Simulation summary

hydroxylated α-cristobalite SiO2(101) with 4.9 single silanols per nm², etch step (*O)3Si(OH) + HF(g) + MeOH(g) → (*O)3SiF + CH3OH(g) + H2O(g) (HF replacing OH, with MeOH as the proton's relay), in-plane supercell area: 1.63 nm2 by rev-vdW-DF2//r²SCAN+rVV10 (remark: not checked against measurements) -> co-adsorption energy of both molecules before reaction (negative if bound) -1.33 eV, ΔEr from isolated reactants to desorbed products -0.30 eV, energy of the adsorbed product state with respect to the separated reactants -1.34 eV, total desorption energy of both gaseous products 1.04 eV